When trigonal Li2ThAs2 (No. 164) is calculated with PET-OMat-S (machine-learned potential), the lowest Γ-point phonon frequency excluding acoustic modes (imaginary reported as negative) is 120.2 1/cm.
We ran SevenNet-l3i5 (machine-learned potential) on hexagonal RbKNaAs (No. 186) and found that its lowest Γ-point phonon frequency excluding acoustic modes (imaginary reported as negative) is 42.46 1/cm.
When tetragonal Ti4Ag3AuHg8 (No. 139) is calculated with MACE-MPA-0 (machine-learned potential), the lowest Γ-point phonon frequency excluding acoustic modes (imaginary reported as negative) is 29.41 1/cm.
When GaAl3P3Bi (R3m) is calculated with PBEsol, the lowest Γ-point phonon frequency excluding acoustic modes (imaginary reported as negative) is 70.75 1/cm.